[GAM] triclinic Ga3Al10Zn2P6As9 (P1), near configuration (remark: doubtful: it includes the strain energy of another functional's geometry): pair interaction energy E_int (negative values indicate attraction) = 0.024 eV
[HSE12s] monoclinic AlGe13C2 (Cm), intermediate defect pair (remark: doubtful: it includes the strain energy of another functional's geometry): pair interaction energy E_int (negative values indicate attraction) = -0.001 eV
[vdW-DF-cx] triclinic Sr9LaPd4In2 (P1), intermediate defect pair (remark: doubtful: it includes the strain energy of another functional's geometry): pair interaction energy E_int (negative values indicate attraction) = 0.034 eV
[PBEsol] monoclinic La6In2Au10Ag3Ga9 (C2), intermediate defect pair (remark: doubtful): pair interaction energy E_int (negative values indicate attraction) = 0.185 eV
[LDA] Cd9Al2Zn13O24 (P3), far pair (remark: doubtful: it includes the strain energy of another functional's geometry): pair interaction energy E_int (negative values indicate attraction) = 1.072 eV
[GFN1-xTB (tight binding)] Ti7AgC8 (Fmmm), close pair: pair interaction energy E_int (negative values indicate attraction) = 0.452 eV
[MACE-MPA-0 (machine-learned potential)] triclinic ScIn5CN5 (P1), near configuration: pair interaction energy E_int (negative values indicate attraction) = -0.007 eV
[HSE06] Ir4SnP11 (Pmm2), close pair (remark: doubtful: it includes the strain energy of another functional's geometry): pair interaction energy E_int (negative values indicate attraction) = 0.034 eV
[PBEsol] monoclinic Sn6Ge14As (Cm), intermediate defect pair (remark: doubtful): pair interaction energy E_int (negative values indicate attraction) = 0.372 eV
[r2SCAN] monoclinic Ag8PdZnAl2 (Cm), near configuration (remark: doubtful): pair interaction energy E_int (negative values indicate attraction) = -0.047 eV
[AM05] tetragonal Pd7WAl16 (P4/mmm), dopants far apart (remark: doubtful: it includes the strain energy of another functional's geometry): pair interaction energy E_int (negative values indicate attraction) = -0.154 eV
[r2SCANh] monoclinic BiSb11Te12 (C2/m), dopants far apart (remark: doubtful: it includes the strain energy of another functional's geometry): pair interaction energy E_int (negative values indicate attraction) = -0.002 eV
[PBEsol] triclinic Sc13Cu11B2O26 (P1), dopants far apart (remark: doubtful: the cells may differ in a second way, such as a distortion that only some of them made, so their differences needn't come from the stated change): pair interaction energy E_int (negative values indicate attraction) = -3.324 eV
[MACE-MPA-0 (machine-learned potential)] monoclinic Ti8Nb2C7N (Cc), dopants far apart: pair interaction energy E_int (negative values indicate attraction) = -0.025 eV
[HSE06] monoclinic Mg3Nb2O7F (Cm), dopants far apart (remark: doubtful: it includes the strain energy of another functional's geometry): pair interaction energy E_int (negative values indicate attraction) = 0.038 eV
[PET-OMat-S (machine-learned potential)] Hf2Sn2Ge4SO15 (Cm), middle pair: pair interaction energy E_int (negative values indicate attraction) = -0.216 eV
[SOGGA] monoclinic Mn7VB8 (C2), near configuration (remark: doubtful: it includes the strain energy of another functional's geometry): pair interaction energy E_int (negative values indicate attraction) = -0.057 eV
[PET-MAD-S 1.6 (machine-learned potential)] Hf11WO3 (P1), close pair (remark: doubtful: the cells may differ in a second way, such as a distortion that only some of them made, so their differences needn't come from the stated change): pair interaction energy E_int (negative values indicate attraction) = -0.490 eV
[MACE-MPA-0 (machine-learned potential)] Cs4LiNi5S8 (P1), middle pair: pair interaction energy E_int (negative values indicate attraction) = -0.002 eV
[r2SCAN+D4] triclinic Na3Sr3La3O2F16 (P1), dopants far apart (remark: doubtful: the reference from which the result counts may be unsound): pair interaction energy E_int (negative values indicate attraction) = -0.034 eV
[r2SCAN-L] triclinic CdIn5Ga2As6Sb2 (P1), near configuration (remark: doubtful: it includes the strain energy of another functional's geometry): pair interaction energy E_int (negative values indicate attraction) = 0.061 eV
[r2SCAN] monoclinic Sc3Ir6Al2Ga19 (C2), near configuration (remark: doubtful: the cells may differ in a second way, such as a distortion that only some of them made, so their differences needn't come from the stated change): pair interaction energy E_int (negative values indicate attraction) = -0.305 eV
[r2SCAN] monoclinic Ta2Mo2SSe6I (Cm), intermediate defect pair (remark: doubtful: it includes the strain energy of another functional's geometry): pair interaction energy E_int (negative values indicate attraction) = 0.149 eV
[r2SCAN] triclinic Mn3Al8CdSi (P1), near configuration (remark: doubtful: the cells may be in different spin or electronic states, so their differences needn't come from the stated change): pair interaction energy E_int (negative values indicate attraction) = -1.470 eV